When α-PbO2-type TiO2 with 4 Ta for Ti and 1 Ti vacancy in 12 formula units (lowest arrangement found, stress-free) is calculated with DFT-PBEsol (remark: the same calculation in r2SCAN+rVV10 missed its lab check; the rutile cell can't hold a distortion that may lower it; these methods wrongly put other TiO2 phases below rutile; the α-PbO2-type cell's phonons weren't tested), the energy relative to rutile is -23.3 meV per formula unit.

We ran DFT-PBEsol on anatase TiO₂:In (4 In replacing Ti, 2 O vacancies, 8-formula-unit cell) (relaxed to zero stress, lowest-energy configuration sampled) (remark: the same calculation in r2SCAN+rVV10 missed its lab check; the rutile cell is probably only metastable; the anatase cell is partly reconstructed; these methods wrongly put other TiO2 phases below rutile) and found that its energy relative to rutile is -279.2 meV per formula unit.

We ran HSE06 on r2SCAN+rVV10 geometries on baddeleyite-type TiO2 with 3 Zr for Ti in 8 formula units (one SQS supercell, lattice and ions fully relaxed) (remark: not checked against measurements; these methods wrongly put other TiO2 phases below rutile; the baddeleyite-type cell's phonons weren't tested) and found that its energy relative to rutile is 26.7 meV per formula unit.

When the anatase polymorph of TiO₂ with 1 In and 1 Ta incorporated substitutionally at Ti sites for every 8 formula units (relaxed to zero stress, lowest-energy configuration sampled) is calculated with DFT (LDA) (remark: the same calculation in r2SCAN+rVV10 missed its lab check; these methods wrongly put other TiO2 phases below rutile), the energy relative to rutile is -9.7 meV per formula unit.

We ran DFT (LDA) on Si-substituted α-PbO₂-type TiO₂ (3 Si_Ti per 8 f.u.) (one SQS supercell, lattice and ions fully relaxed) (remark: the same calculation in r2SCAN+rVV10 missed its lab check; these methods wrongly put other TiO2 phases below rutile; the α-PbO2-type cell's phonons weren't tested) and found that its energy relative to rutile is 18.4 meV per formula unit.

When the 8-formula-unit anatase TiO₂ cell containing 2 Y_Ti and 2 Cl_O (relaxed to zero stress, lowest-energy configuration sampled) is calculated with DFT-PBEsol (remark: the same calculation in r2SCAN+rVV10 missed its lab check; functionals give different forms of the anatase cell; these methods wrongly put other TiO2 phases below rutile), the energy relative to rutile is -7.7 meV per formula unit.

When the α-PbO₂ phase of TiO₂ with 1 Ga substituting for Ti and 1 Cl for O per 8-formula-unit cell (relaxed to zero stress, lowest-energy configuration sampled) is calculated with DFT-PBEsol (remark: the same calculation in r2SCAN+rVV10 missed its lab check; these methods wrongly put other TiO2 phases below rutile; the α-PbO2-type cell's phonons weren't tested), the energy relative to rutile is 10.7 meV per formula unit.

We ran r2SCAN+rVV10 on the 8-formula-unit anatase TiO₂ cell containing 1 Y_Ti and 1 F_O (relaxed to zero stress, lowest-energy configuration sampled) (remark: this method missed its lab check; these methods wrongly put other TiO2 phases below rutile) and found that its energy relative to rutile is -27.2 meV per formula unit.

When the anatase polymorph of TiO₂ with 4 Al and 4 Sb incorporated substitutionally at Ti sites for every 8 formula units (relaxed to zero stress, lowest-energy configuration sampled) is calculated with DFT-PBEsol (remark: the same calculation in r2SCAN+rVV10 missed its lab check; these methods wrongly put other TiO2 phases below rutile), the energy relative to rutile is 180.7 meV per formula unit.

When anatase TiO2 with 1 Zn for Ti and 2 Ta for Ti in 8 formula units (lowest arrangement found, stress-free) is calculated with DFT-PBEsol (remark: the same calculation in r2SCAN+rVV10 missed its lab check; these methods wrongly put other TiO2 phases below rutile), the energy relative to rutile is -30.8 meV per formula unit.

When anatase-phase TiO₂ with 1 Dy substituted for Ti and 1 H inserted interstitially in a cell of 8 formula units (relaxed to zero stress, lowest-energy configuration sampled) is calculated with DFT-PBEsol (remark: the same calculation in r2SCAN+rVV10 missed its lab check; these methods wrongly put other TiO2 phases below rutile), the energy relative to rutile is -48.0 meV per formula unit.

We ran r2SCAN+rVV10 on anatase TiO2 with 1 Sc for Ti and 1 Cl for O in 8 formula units (lowest arrangement found, stress-free) (remark: this method missed its lab check; these methods wrongly put other TiO2 phases below rutile) and found that its energy relative to rutile is 81.8 meV per formula unit.

When the anatase phase of TiO₂ (fully relaxed) is calculated with r2SCAN+rVV10 (remark: this method missed its lab check; these methods wrongly put other TiO2 phases below rutile), the energy relative to rutile is -4.3 meV per formula unit.

When anatase TiO2 with 2 Y for Ti and 1 Mo for Ti in 8 formula units (lowest arrangement found, stress-free) is calculated with DFT-PBEsol (remark: the same calculation in r2SCAN+rVV10 missed its lab check; the anatase cell is partly reconstructed; these methods wrongly put other TiO2 phases below rutile), the energy relative to rutile is -91.7 meV per formula unit.

When the alpha-PbO₂-type polymorph of TiO₂ with 2 aluminum and 2 tantalum co-substituted for titanium in every 8 formula units (relaxed to zero stress, lowest-energy configuration sampled) is calculated with r2SCAN+rVV10 (remark: this method missed its lab check; these methods wrongly put other TiO2 phases below rutile; the α-PbO2-type cell's phonons weren't tested), the energy relative to rutile is -61.4 meV per formula unit.

When the anatase polymorph of TiO₂ with 1 Ba and 2 Ta incorporated substitutionally at Ti sites for every 16 formula units (relaxed to zero stress, lowest-energy configuration sampled) is calculated with HSE06 on r2SCAN+rVV10 geometries (remark: the same calculation in r2SCAN+rVV10 missed its lab check; the rutile cell is partly reconstructed; the rutile cell can't hold a distortion that may lower it; these methods wrongly put other TiO2 phases below rutile), the energy relative to rutile is -148.6 meV per formula unit.